Relaxed structures from a DFT study of Au on Si's site in SiC (F-43m)

They can include metastable forms and reference structures, such as a clean host or a free molecule. Learned potentials proposed many of the starting structures, and made any amorphous part.

A periodic cell (AuC108Si107, charge -2, net moment 1 μB), relaxed in HSE06:
216
Lattice="0 13.0701 0 -13.0701 0 0 0 0 13.0701" pbc="T T T"
Si 0 0 0.004
Si -2.179 2.178 0
Si -13.067 4.356 0.001
Si -4.358 4.353 0.004
Si -10.891 6.531 0.001
Si -6.535 6.535 0.003
Si -2.177 6.534 0
Si -8.713 8.714 0
Si 0 8.711 0
Si -10.888 10.893 0.004
C -7.48 0.944 0.918
C -9.938 3.405 0.954
C -11.988 1.082 1.09
C -3.267 1.088 1.088
C -5.439 3.271 1.086
C -1.089 3.267 1.09
C -3.263 5.45 1.087
C -12 5.465 1.093
C -7.617 5.454 1.089
C -9.803 7.624 1.09
C -5.441 7.629 1.087
C -1.093 7.628 1.089
C -11.985 9.798 1.087
C -7.623 9.802 1.088
C -3.26 9.795 1.087
C -9.806 11.973 1.086
C -5.419 11.954 1.086
C -1.094 11.976 1.087
Si -2.179 0 2.178
Si -13.063 2.177 2.18
Au -8.701 2.165 2.192
Si -4.366 2.18 2.177
Si -10.897 4.362 2.188
Si -6.525 4.365 2.195
Si -2.179 4.356 2.179
Si -8.712 6.528 2.18
Si -4.344 6.547 2.181
Si -0.007 6.542 2.179
Si -10.892 8.714 2.179
Si -6.535 8.714 2.178
Si -2.178 8.713 2.179
Si -8.716 10.9 2.177
Si -4.349 10.884 2.174
Si -0.012 10.879 2.181
Si -10.9 13.059 2.196
Si -6.532 13.067 2.152
C -5.448 1.091 3.265
C -1.09 1.088 3.269
C -11.988 3.267 3.275
C -3.267 3.269 3.269
C -1.092 5.449 3.271
C -9.803 5.454 3.275
C -5.412 5.48 3.265
C -11.985 7.627 3.271
C -7.623 7.625 3.269
C -3.259 7.634 3.269
C -9.804 9.802 3.269
C -5.444 9.802 3.269
C -1.099 9.793 3.269
C -12.016 11.946 3.265
C -7.627 11.982 3.266
C -3.267 11.979 3.269
C -9.974 0.944 3.412
C -7.481 3.439 3.411
Si -4.365 0.007 4.35
Si -10.899 2.16 4.367
Si -6.533 2.205 4.359
Si -2.179 2.179 4.357
Si -8.697 4.365 4.367
Si -4.358 4.363 4.357
Si 0 4.353 4.357
Si -10.889 6.535 4.357
Si -6.532 6.532 4.36
Si -2.179 6.537 4.358
Si -8.714 8.714 4.357
Si -4.357 8.715 4.357
Si -0.003 8.714 4.358
Si -10.899 10.893 4.358
Si -6.542 10.899 4.35
Si -2.18 10.892 4.357
Si -13.068 13.067 4.36
Si -8.74 13.067 4.36
C -7.627 1.091 5.444
C -3.267 1.088 5.448
C -11.983 5.447 5.449
C -5.442 7.629 5.45
C -1.09 7.625 5.449
C -7.623 9.802 5.448
C -3.268 9.803 5.448
C -5.447 11.982 5.445
C -1.095 11.977 5.45
C -12.015 1.092 5.48
C -9.806 3.271 5.453
C -5.42 3.271 5.472
C -1.094 3.27 5.451
C -7.627 5.48 5.48
C -3.264 5.451 5.451
C -9.805 7.629 5.451
C -11.986 9.798 5.451
C -9.806 11.954 5.473
Si -10.898 -0.001 6.534
Si -6.542 0.006 6.528
Si -2.18 0 6.535
Si -8.716 2.18 6.527
Si -4.349 2.183 6.543
Si -0.012 2.175 6.548
Si -10.888 4.353 6.534
Si -6.535 4.363 6.534
Si -2.179 4.359 6.537
Si -8.711 6.547 6.548
Si -4.357 6.537 6.535
Si 0.001 6.534 6.536
Si -10.894 8.714 6.537
Si -6.535 8.715 6.535
Si -2.179 8.714 6.535
Si -8.718 10.884 6.543
Si -4.359 10.894 6.533
Si -0.002 10.891 6.535
C -9.804 1.088 7.625
C -5.444 1.088 7.625
C -1.099 1.088 7.633
C -11.985 3.27 7.629
C -7.623 3.269 7.625
C -3.26 3.27 7.632
C -9.805 5.45 7.629
C -1.089 5.448 7.627
C -5.441 5.451 7.629
C -11.983 7.624 7.627
C -7.623 7.634 7.633
C -3.266 7.626 7.626
C -9.805 9.795 7.632
C -5.444 9.803 7.624
C -1.091 9.801 7.626
C -11.986 11.976 7.629
C -7.623 11.979 7.625
C -3.268 11.979 7.624
Si -8.714 0 8.713
Si -4.357 0 8.712
Si -10.892 2.178 8.713
Si -6.535 2.179 8.713
Si -2.178 2.178 8.714
Si -8.713 4.356 8.713
Si -4.355 4.358 8.713
Si 0 4.357 8.716
Si -10.892 6.534 8.716
Si -6.534 6.537 8.713
Si -2.178 6.535 8.714
Si -8.713 8.713 8.714
Si -4.357 8.714 8.713
Si 0 8.713 8.714
Si -10.894 10.89 8.713
Si -6.535 10.892 8.712
Si -2.179 10.892 8.713
Si -0.003 13.069 8.713
C -11.984 1.086 9.8
C -7.623 1.088 9.802
C -3.259 1.088 9.793
C -9.803 3.267 9.803
C -5.441 3.27 9.798
C -1.093 3.268 9.799
C -11.983 5.447 9.803
C -7.621 5.449 9.8
C -3.266 5.448 9.803
C -9.804 7.628 9.799
C -5.443 7.625 9.802
C -1.089 7.624 9.803
C -11.983 9.8 9.803
C -7.623 9.793 9.793
C -3.266 9.801 9.801
C -9.805 11.976 9.798
C -5.442 11.977 9.797
C -1.09 11.978 9.802
Si -10.889 0 10.893
Si -8.712 2.177 10.899
Si -4.344 2.175 10.88
Si -0.007 2.178 10.885
Si -10.891 4.356 10.896
Si -6.535 4.353 10.892
Si -2.177 4.357 10.892
Si -8.713 6.542 10.885
Si -4.356 6.534 10.893
Si 0.001 6.534 10.893
Si -10.892 8.711 10.892
Si -6.534 8.714 10.89
Si -2.178 8.713 10.892
Si -8.711 10.879 10.88
Si -4.357 10.891 10.89
Si 0.001 10.891 10.893
Si -6.532 13.067 10.895
Si -2.179 13.069 10.89
C -5.412 1.092 11.947
C -7.627 11.947 11.947
C -9.802 1.082 11.974
C -1.092 1.086 11.978
C -11.999 3.264 11.963
C -7.617 3.267 11.974
C -3.263 3.27 11.977
C -5.443 5.447 11.979
C -1.089 5.447 11.979
C -9.799 5.465 11.962
C -11.983 7.624 11.979
C -7.621 7.627 11.978
C -3.265 7.624 11.979
C -9.805 9.798 11.977
C -5.441 9.798 11.976
C -1.089 9.8 11.979
C -11.983 11.978 11.98
C -3.264 11.976 11.976
Si -4.358 -0.001 13.064
Si -10.896 2.169 13.066
Si -6.525 2.161 13.063
Si -8.704 4.362 13.065
Si -4.355 8.714 13.068
Si -6.535 10.893 13.064
Si -2.179 10.89 13.068
Si -8.696 13.059 13.063

A periodic cell (AuC108Si107, charge -1, net moment 2 μB), relaxed in HSE06:
216
Lattice="0 13.0701 0 -13.0701 0 0 0 0 13.0701" pbc="T T T"
Si -6.534 2.179 0
Si -2.189 2.19 -0.001
Si -8.701 4.369 -0.001
Si -4.364 4.364 -0.001
Si -10.891 6.536 0
Si -6.536 6.534 0
Si -2.179 6.535 0.001
Si -8.706 8.706 0
Si -4.371 8.699 0.004
Si -0.002 8.717 0.002
Si -10.881 10.879 0.001
Si -6.535 10.891 0.001
Si -2.199 10.87 0.028
Au -0.036 13.04 0.03
Si -4.351 13.068 0.002
C -7.624 1.09 1.089
C -3.268 1.085 1.093
C -9.776 3.294 1.085
C -5.447 3.269 1.091
C -1.09 3.272 1.09
C -11.98 5.446 1.089
C -3.271 5.447 1.091
C -7.618 5.452 1.09
C -9.801 7.623 1.091
C -5.457 7.613 1.092
C -1.091 7.623 1.091
C -11.984 9.799 1.095
C -7.623 9.8 1.091
C -3.304 9.766 1.093
C -9.8 11.98 1.09
C -5.446 11.979 1.091
C -11.838 1.234 1.202
C -1.248 11.816 1.254
Si -10.881 -0.001 2.191
Si -6.535 -0.001 2.179
Si -8.713 2.182 2.177
Si -4.355 2.174 2.177
Si -0.001 2.191 2.192
Si -10.887 4.358 2.177
Si -6.535 4.357 2.179
Si -2.179 4.357 2.178
Si -8.713 6.535 2.179
Si -4.36 6.533 2.181
Si -0.001 6.535 2.179
Si -10.896 8.714 2.178
Si -6.537 8.71 2.181
Si -2.185 8.709 2.186
Si -8.714 10.892 2.179
Si -4.361 10.884 2.186
Si -0.027 10.868 2.202
Si -2.199 13.042 2.2
C -9.785 1.091 3.285
C -5.449 1.09 3.271
C -1.094 1.086 3.27
C -11.979 3.286 3.286
C -7.622 3.27 3.27
C -3.268 3.267 3.269
C -9.8 5.448 3.27
C -5.448 5.444 3.27
C -1.091 5.447 3.27
C -11.98 7.62 3.272
C -7.626 7.622 3.27
C -3.274 7.616 3.274
C -9.803 9.801 3.269
C -5.454 9.796 3.274
C -1.093 9.764 3.306
C -11.984 11.976 3.271
C -7.623 11.979 3.27
C -3.304 11.977 3.305
Si -8.706 0 4.364
Si -10.89 2.18 4.358
Si -6.535 2.179 4.357
Si -2.178 2.174 4.356
Si -8.713 4.357 4.356
Si -4.357 4.355 4.357
Si 0 4.364 4.364
Si -10.891 6.535 4.357
Si -6.536 6.534 4.358
Si -2.181 6.533 4.36
Si -8.715 8.713 4.357
Si -4.36 8.71 4.36
Si -0.004 8.698 4.372
Si -10.896 10.892 4.356
Si -6.537 10.889 4.36
Si -2.185 10.884 4.361
Si -4.371 13.066 4.371
Si -0.002 13.068 4.353
C -11.981 1.089 5.445
C -7.619 1.09 5.45
C -3.272 1.09 5.449
C -9.799 3.271 5.447
C -5.446 3.268 5.446
C -1.091 3.269 5.447
C -7.624 5.446 5.447
C -3.27 5.444 5.447
C -9.802 7.624 5.446
C -5.449 7.621 5.449
C -11.98 9.798 5.45
C -7.626 9.8 5.448
C -9.801 11.979 5.448
C -1.091 11.979 5.447
C -11.979 5.451 5.45
C -1.092 7.613 5.457
C -3.274 9.796 5.454
C -5.457 11.979 5.457
Si -10.891 0 6.534
Si -6.536 0 6.536
Si -2.179 -0.001 6.535
Si -8.711 2.18 6.533
Si -4.357 2.179 6.535
Si 0 2.179 6.534
Si -10.889 4.359 6.533
Si -6.534 4.357 6.534
Si -2.179 4.357 6.535
Si -8.713 6.536 6.535
Si -4.358 6.534 6.536
Si 0 6.534 6.536
Si -10.891 8.713 6.536
Si -6.536 8.712 6.536
Si -2.181 8.71 6.537
Si -8.713 10.891 6.535
Si -4.36 10.889 6.537
Si -0.001 10.891 6.535
C -9.798 1.092 7.619
C -5.45 1.09 7.619
C -1.09 1.09 7.624
C -11.978 3.273 7.618
C -7.623 3.27 7.623
C -3.27 3.27 7.622
C -9.8 5.447 7.623
C -5.447 5.446 7.624
C -1.09 5.452 7.618
C -11.979 7.62 7.619
C -7.624 7.623 7.624
C -3.27 7.623 7.626
C -9.8 9.8 7.622
C -5.448 9.8 7.626
C -1.091 9.8 7.623
C -11.98 11.981 7.624
C -7.618 11.98 7.618
C -3.271 11.979 7.623
Si -13.068 0.002 8.715
Si -8.701 0.001 8.701
Si -4.364 0.001 8.706
Si -10.889 2.182 8.707
Si -6.533 2.18 8.711
Si -2.177 2.183 8.712
Si -8.711 4.359 8.712
Si -4.356 4.357 8.713
Si 0.001 4.37 8.7
Si -10.889 6.537 8.711
Si -6.534 6.536 8.713
Si -2.179 6.535 8.713
Si -8.713 8.714 8.713
Si -4.357 8.713 8.715
Si 0 8.706 8.706
Si -10.887 10.893 8.712
Si -6.535 10.891 8.713
Si -2.179 10.892 8.713
C -11.974 1.097 9.79
C -7.619 1.092 9.798
C -3.286 1.091 9.784
C -9.799 3.271 9.799
C -5.447 3.271 9.799
C -1.085 3.297 9.773
C -7.623 5.447 9.8
C -3.27 5.448 9.8
C -11.978 5.452 9.797
C -9.799 7.624 9.799
C -5.446 7.624 9.802
C -1.091 7.623 9.801
C -11.979 9.784 9.784
C -7.622 9.8 9.8
C -3.268 9.802 9.803
C -9.776 11.985 9.776
C -5.447 11.979 9.801
C -1.09 11.98 9.798
Si -10.871 0.008 10.869
Si -6.534 0 10.891
Si -2.189 0.001 10.88
Si -13.063 2.203 10.867
Si -8.708 2.181 10.889
Si -4.358 2.18 10.89
Si -10.889 4.363 10.888
Si -6.533 4.359 10.89
Si -2.177 4.358 10.887
Si -8.711 6.537 10.89
Si -4.357 6.535 10.891
Si 0 6.536 10.891
Si -10.89 8.712 10.89
Si -6.535 8.713 10.891
Si -2.178 8.714 10.896
Si -8.713 10.893 10.888
Si -4.355 10.893 10.896
Si -0.001 10.879 10.879
C -1.198 1.236 11.834
C -11.838 11.868 11.836
C -9.792 1.096 11.974
C -5.445 1.089 11.981
C -11.974 3.28 11.973
C -7.619 3.272 11.978
C -3.286 3.286 11.979
C -1.09 5.446 11.98
C -9.798 5.451 11.978
C -5.45 5.451 11.98
C -11.981 7.625 11.981
C -7.619 7.62 11.98
C -3.272 7.621 11.98
C -9.785 9.785 11.979
C -5.449 9.799 11.98
C -1.094 9.8 11.984
C -7.624 11.981 11.98
C -3.268 11.977 11.985
Si -8.716 0.002 13.068
Si -10.871 2.201 13.062
Si -13.068 4.355 13.068

A periodic cell (AuC108Si107, net moment 3 μB), relaxed in HSE06:
216
Lattice="0 13.0701 0 -13.0701 0 0 0 0 13.0701" pbc="T T T"
Si -8.712 0 0
Si -4.358 0 0
Au 0 0 0
Si -6.535 2.18 0
Si -2.206 2.206 0.006
Si -8.702 4.368 -0.001
Si -4.368 4.368 0.001
Si 0 4.358 0
Si -10.89 6.535 0
Si -6.535 6.535 0
Si -2.18 6.535 0
Si -8.702 8.702 0.001
Si -4.368 8.702 -0.001
Si 0 8.712 0
Si -10.864 10.864 0.006
Si -6.535 10.89 0
C -7.624 1.09 1.09
C -3.273 1.092 1.092
C -9.78 3.29 1.093
C -5.449 3.27 1.091
C -1.092 3.273 1.092
C -11.98 5.446 1.09
C -3.271 5.449 1.091
C -7.619 5.451 1.091
C -9.8 7.621 1.091
C -5.451 7.619 1.091
C -1.09 7.624 1.09
C -11.978 9.797 1.092
C -7.622 9.8 1.091
C -3.29 9.78 1.093
C -9.797 11.978 1.092
C -5.446 11.98 1.09
C -11.844 1.226 1.226
C -1.226 11.844 1.226
Si -6.535 0 2.18
Si -2.206 0.006 2.206
Si -8.708 2.182 2.182
Si -4.362 2.181 2.181
Si -0.006 2.206 2.206
Si -10.888 4.362 2.182
Si -6.535 4.359 2.181
Si -2.181 4.361 2.181
Si -8.711 6.535 2.181
Si -4.359 6.535 2.181
Si 0 6.535 2.18
Si -10.889 8.708 2.181
Si -6.535 8.711 2.181
Si -2.182 8.708 2.182
Si -13.064 10.864 2.206
Si -8.709 10.889 2.181
Si -4.362 10.888 2.182
Si -10.864 13.064 2.206
C -9.78 1.092 3.29
C -5.449 1.091 3.271
C -1.092 1.092 3.273
C -11.978 3.29 3.29
C -7.621 3.271 3.271
C -3.269 3.269 3.269
C -9.799 5.449 3.271
C -5.446 5.446 3.269
C -1.091 5.449 3.271
C -11.979 7.621 3.271
C -7.624 7.624 3.269
C -3.271 7.621 3.271
C -9.801 9.801 3.269
C -5.449 9.799 3.271
C -1.093 9.78 3.29
C -11.978 11.978 3.273
C -7.622 11.979 3.271
C -3.29 11.978 3.29
Si -8.702 -0.001 4.368
Si -4.368 0.001 4.368
Si 0 0 4.358
Si -10.888 2.182 4.362
Si -6.535 2.181 4.359
Si -2.181 2.181 4.362
Si -8.712 4.358 4.358
Si -4.358 4.358 4.358
Si -0.001 4.368 4.368
Si -10.89 6.535 4.359
Si -6.535 6.535 4.358
Si -2.181 6.535 4.359
Si -8.712 8.712 4.358
Si -4.358 8.712 4.358
Si 0.001 8.702 4.368
Si -10.889 10.889 4.362
Si -6.535 10.889 4.359
Si -2.182 10.888 4.362
C -11.98 1.09 5.446
C -3.271 1.091 5.449
C -9.799 3.271 5.449
C -5.446 3.269 5.446
C -1.091 3.27 5.449
C -7.623 5.447 5.447
C -3.269 5.446 5.446
C -9.801 7.624 5.446
C -5.447 7.623 5.447
C -11.979 9.8 5.449
C -7.624 9.801 5.446
C -3.271 9.799 5.449
C -9.8 11.979 5.449
C -1.09 11.98 5.446
C -7.619 1.091 5.451
C -11.979 5.451 5.451
C -1.091 7.619 5.451
C -5.451 11.979 5.451
Si -10.89 0 6.535
Si -6.535 0 6.535
Si -2.18 0 6.535
Si -8.711 2.181 6.535
Si -4.359 2.181 6.535
Si 0 2.18 6.535
Si -10.89 4.359 6.535
Si -6.535 4.358 6.535
Si -2.181 4.359 6.535
Si -8.712 6.535 6.535
Si -4.358 6.535 6.535
Si 0 6.535 6.535
Si -10.89 8.711 6.535
Si -6.535 8.712 6.535
Si -2.181 8.711 6.535
Si -8.711 10.889 6.535
Si -4.359 10.889 6.535
Si 0 10.89 6.535
C -9.8 1.091 7.622
C -5.451 1.091 7.619
C -1.09 1.09 7.624
C -11.979 3.27 7.622
C -7.624 3.269 7.624
C -3.271 3.271 7.621
C -9.801 5.446 7.624
C -5.447 5.447 7.623
C -1.091 5.451 7.619
C -11.979 7.619 7.619
C -7.623 7.623 7.623
C -3.269 7.624 7.624
C -9.799 9.799 7.621
C -5.446 9.801 7.624
C -1.091 9.8 7.622
C -11.98 11.98 7.624
C -7.619 11.979 7.619
C -3.271 11.979 7.622
Si -8.702 0.001 8.702
Si -4.368 -0.001 8.702
Si 0 0 8.712
Si -10.889 2.181 8.709
Si -6.535 2.181 8.711
Si -2.182 2.182 8.708
Si -8.712 4.358 8.712
Si -4.358 4.358 8.712
Si 0.001 4.368 8.702
Si -10.89 6.535 8.711
Si -6.535 6.535 8.712
Si -2.181 6.535 8.711
Si -8.712 8.712 8.712
Si -4.358 8.712 8.712
Si -0.001 8.702 8.702
Si -10.888 10.888 8.708
Si -6.535 10.889 8.711
Si -2.181 10.889 8.709
C -11.978 1.092 9.798
C -7.622 1.091 9.8
C -3.29 1.092 9.78
C -9.801 3.269 9.801
C -5.449 3.271 9.799
C -1.093 3.29 9.78
C -11.979 5.449 9.8
C -7.624 5.446 9.801
C -3.271 5.449 9.799
C -9.799 7.621 9.799
C -5.446 7.624 9.801
C -1.091 7.621 9.8
C -11.978 9.78 9.78
C -7.621 9.799 9.799
C -3.269 9.801 9.801
C -9.78 11.978 9.78
C -5.449 11.979 9.8
C -1.092 11.978 9.797
Si -10.864 0.006 10.864
Si -6.535 0 10.89
Si -13.064 2.206 10.864
Si -8.709 2.181 10.889
Si -4.362 2.182 10.888
Si -10.889 4.361 10.889
Si -6.535 4.359 10.89
Si -2.182 4.362 10.888
Si -8.711 6.535 10.89
Si -4.359 6.535 10.889
Si 0 6.535 10.89
Si -10.888 8.708 10.888
Si -6.535 8.711 10.889
Si -2.181 8.708 10.889
Si -8.708 10.888 10.888
Si -4.362 10.889 10.889
Si -0.006 10.864 10.864
Si -2.206 13.064 10.864
C -1.226 1.226 11.844
C -11.844 11.844 11.844
C -9.798 1.092 11.978
C -5.446 1.09 11.98
C -11.978 3.273 11.978
C -7.622 3.27 11.979
C -3.29 3.29 11.978
C -9.8 5.449 11.979
C -1.09 5.446 11.98
C -5.451 5.451 11.979
C -11.98 7.624 11.98
C -7.619 7.619 11.979
C -3.271 7.621 11.979
C -9.78 9.78 11.978
C -5.449 9.8 11.979
C -1.092 9.797 11.978
C -7.624 11.98 11.98
C -3.273 11.978 11.978
Si -10.864 2.206 13.064
Si -2.206 10.864 13.064

A periodic cell (AuC108Si107, charge +2, net moment 1 μB), relaxed in HSE06:
216
Lattice="0 13.0701 0 -13.0701 0 0 0 0 13.0701" pbc="T T T"
Si -4.366 -0.001 0.001
Si -6.534 2.182 -0.001
Si -2.214 2.215 0.035
Si -4.366 4.367 0.007
Si -10.888 6.536 -0.001
Si -6.535 6.535 0.001
Si -2.181 6.536 0
Si -8.703 8.704 0.007
Si -0.001 8.704 0.001
Si -10.856 10.855 0.036
Si -6.534 10.889 0
Au -0.02 13.051 0.019
C -7.623 1.09 1.089
C -3.272 1.087 1.094
C -9.785 3.286 1.092
C -5.447 3.269 1.09
C -1.091 3.277 1.091
C -11.98 5.447 1.089
C -7.621 5.449 1.09
C -3.27 5.448 1.09
C -9.801 7.623 1.09
C -5.452 7.618 1.092
C -1.091 7.624 1.091
C -11.983 9.797 1.094
C -7.622 9.801 1.09
C -3.292 9.778 1.1
C -9.794 11.979 1.091
C -5.446 11.98 1.091
C -11.859 1.211 1.177
C -1.226 11.842 1.229
Si -6.534 0 2.181
Si -2.226 0.011 2.227
Si -8.702 2.183 2.177
Si -4.368 2.185 2.188
Si -0.036 2.215 2.215
Si -10.887 4.368 2.177
Si -6.535 4.36 2.181
Si -2.188 4.37 2.188
Si -8.71 6.535 2.181
Si -4.362 6.534 2.183
Si 0 6.536 2.181
Si -10.885 8.702 2.188
Si -6.536 8.708 2.183
Si -2.186 8.7 2.186
Si -13.059 10.843 2.227
Si -8.7 10.882 2.188
Si -4.37 10.884 2.186
Si -10.856 13.034 2.215
C -9.794 1.098 3.275
C -5.449 1.089 3.27
C -1.094 1.087 3.273
C -11.972 3.277 3.275
C -7.623 3.269 3.268
C -3.269 3.269 3.269
C -9.801 5.447 3.268
C -5.448 5.445 3.269
C -1.09 5.448 3.27
C -11.981 7.621 3.271
C -7.625 7.623 3.269
C -3.272 7.619 3.272
C -9.801 9.801 3.269
C -5.451 9.798 3.272
C -1.099 9.777 3.293
C -11.983 11.976 3.273
C -7.622 11.98 3.27
C -3.292 11.971 3.292
Si -4.372 0.002 4.372
Si -10.89 2.18 4.366
Si -6.535 2.181 4.359
Si -2.188 2.185 4.368
Si -8.711 4.359 4.357
Si -4.361 4.359 4.361
Si -0.007 4.367 4.366
Si -10.889 6.535 4.359
Si -6.536 6.534 4.359
Si -2.183 6.534 4.362
Si -13.068 8.698 4.373
Si -8.711 8.709 4.361
Si -4.361 8.709 4.361
Si -10.885 10.882 4.368
Si -6.536 10.887 4.362
Si -2.186 10.884 4.37
Si -8.703 13.063 4.366
Si -0.001 13.069 4.367
C -11.981 1.089 5.445
C -7.623 1.091 5.446
C -3.27 1.089 5.449
C -9.8 3.27 5.445
C -5.446 3.268 5.446
C -1.09 3.269 5.447
C -11.979 5.447 5.446
C -7.624 5.446 5.446
C -3.269 5.445 5.448
C -9.802 7.624 5.446
C -5.448 7.622 5.448
C -11.981 9.8 5.449
C -7.625 9.801 5.448
C -9.801 11.98 5.447
C -1.091 11.979 5.446
C -1.092 7.618 5.452
C -3.272 9.798 5.451
C -5.452 11.978 5.452
Si -10.888 0.001 6.534
Si -6.535 -0.001 6.536
Si -2.181 0 6.534
Si -8.709 2.183 6.532
Si -4.359 2.181 6.535
Si 0.001 2.182 6.534
Si -10.887 4.361 6.532
Si -6.534 4.359 6.534
Si -2.181 4.36 6.535
Si -8.711 6.536 6.534
Si -4.359 6.534 6.536
Si -0.001 6.535 6.536
Si -10.889 8.711 6.535
Si -6.536 8.711 6.536
Si -2.183 8.708 6.536
Si -8.71 10.889 6.535
Si -4.362 10.887 6.536
Si 0 10.889 6.534
C -9.798 1.092 7.619
C -5.446 1.091 7.623
C -1.089 1.09 7.623
C -11.979 3.272 7.618
C -7.622 3.269 7.622
C -3.269 3.269 7.623
C -9.801 5.448 7.622
C -5.446 5.446 7.624
C -1.09 5.449 7.621
C -11.979 7.624 7.623
C -7.624 7.624 7.624
C -3.269 7.623 7.625
C -9.801 9.802 7.623
C -5.448 9.801 7.625
C -1.09 9.8 7.622
C -11.98 11.981 7.623
C -7.621 11.98 7.621
C -3.27 11.98 7.622
Si -13.068 0.002 8.701
Si -8.698 0.008 8.699
Si -10.879 2.191 8.696
Si -6.532 2.183 8.709
Si -2.177 2.184 8.702
Si -13.062 4.372 8.698
Si -8.708 4.362 8.708
Si -4.357 4.359 8.711
Si -10.887 6.538 8.709
Si -6.534 6.536 8.711
Si -2.181 6.535 8.71
Si -8.711 8.713 8.711
Si -4.361 8.71 8.711
Si -0.007 8.704 8.703
Si -10.887 10.893 8.702
Si -6.535 10.889 8.71
Si -2.188 10.882 8.7
Si -4.366 13.063 8.703
C -11.974 1.096 9.788
C -7.619 1.091 9.798
C -3.275 1.099 9.794
C -9.798 3.272 9.798
C -5.445 3.27 9.8
C -1.092 3.286 9.784
C -7.622 5.448 9.801
C -3.268 5.447 9.801
C -11.979 5.452 9.798
C -9.8 7.625 9.8
C -5.446 7.624 9.802
C -1.09 7.623 9.801
C -11.971 9.795 9.793
C -7.623 9.802 9.801
C -3.269 9.801 9.801
C -9.784 11.978 9.784
C -5.447 11.98 9.801
C -1.091 11.979 9.793
Si -10.845 0.039 10.845
Si -13.032 2.226 10.844
Si -6.534 0.001 10.889
Si -8.696 2.191 10.879
Si -4.366 2.181 10.89
Si -10.879 4.374 10.879
Si -6.532 4.361 10.888
Si -2.177 4.368 10.887
Si -8.709 6.538 10.888
Si -4.359 6.535 10.889
Si 0.001 6.536 10.888
Si -10.89 8.704 10.89
Si -6.535 8.711 10.889
Si -2.188 8.702 10.885
Si -8.702 10.893 10.887
Si -4.368 10.882 10.885
Si -0.036 10.855 10.855
Si -2.214 13.035 10.855
C -1.175 1.212 11.858
C -11.859 11.894 11.858
C -9.788 1.096 11.974
C -5.445 1.089 11.981
C -11.974 3.282 11.974
C -7.619 3.272 11.979
C -3.275 3.277 11.971
C -5.446 5.447 11.979
C -1.089 5.447 11.98
C -9.798 5.451 11.979
C -11.981 7.625 11.981
C -7.623 7.624 11.979
C -3.27 7.621 11.981
C -9.794 9.795 11.972
C -5.448 9.8 11.981
C -1.094 9.797 11.983
C -7.623 11.981 11.98
C -3.272 11.976 11.983
Si -10.845 2.225 13.031
Si -8.701 0.002 13.068
Si -13.068 4.369 13.068
Si -8.699 4.371 13.062
Si -4.372 8.698 13.068
Si -2.226 10.844 13.059
